Computed values

Calculations on interstitial H in InP (charge 0, spin 1/2, about C3v symmetry, nucleus: In with 4 P at 2.55 to 2.56 Å, 4.23 Å from the atom with the most spin, mean of 3 alike) with HSE06 (remark: this charge is never the stable one; the isotropic part lacks core polarization) yield a principal ¹¹⁵In hyperfine value (smallest in size) of 143 MHz, a principal ¹¹⁵In hyperfine value (middle in size) of 146 MHz and a principal ¹¹⁵In hyperfine value (largest in size) of 164 MHz.
Calculations on Mn on Ga's site in InGaZnO4 (P2/m) (Ga and Zn ordered in rows, charge -1, spin 5/2, about Cs symmetry, nucleus: In with 6 O at 2.15 to 2.22 Å, 3.63 Å from the atom with the most spin, mean of 2 alike) with HSE06 (remark: the isotropic part lacks core polarization) yield a principal ¹¹⁵In hyperfine value (smallest in size) of 9.49 MHz, a principal ¹¹⁵In hyperfine value (middle in size) of 9.74 MHz and a principal ¹¹⁵In hyperfine value (largest in size) of 11.0 MHz.